Simulation summary

formula & system & functional & remark & result \\
\hline
amorphous In-Zn oxide (In:Zn = 2:1) & O atom (bonded to 3 In and 1 Zn; 3.78 Å from the defect) at interstitial H (charge +1; as a hydroxyl; nearest metals In at 2.6 Å, In at 2.7 Å, In at 2.7 Å, Zn at 2.8 Å and In at 2.9 Å) & LAK on r2SCAN geometries & such values missed their lab check; a learned potential made the glass; includes a lasting rearrangement of the glass & quadrupole coupling C_Q of ¹⁷O 3.49 MHz \\
amorphous InGaZnO_x (In/Ga/Zn molar ratio 1/3/2) & O atom (bonded to 1 Ga and 2 Zn; 1.85 Å from the defect) at interstitial H (charge +1; as a hydroxyl; nearest metals Zn at 2.2 Å, Zn at 2.4 Å, In at 2.6 Å, Zn at 2.6 Å and Ga at 2.9 Å) & DFT (r2SCAN) & such values missed their lab check; a learned potential made the glass & quadrupole coupling C_Q of ¹⁷O 5.68 MHz; field-gradient asymmetry η 0.13 \\